DFT results

Formula	System	Functional	Remark	Transition level below conduction band (0/-1) [eV]	Transition level above valence band (0/-1) [eV]
N on O's site in amorphous InGaZnO4	at an O site originally bonded to Ga at 1.85 Å, Ga at 1.86 Å, Zn at 2.11 Å	DFT (r2SCAN)	a learned potential made the glass; not checked against measurements, and a related check on crystals missed; a single hole may be bound too weakly; one site in one model	0.47	0.78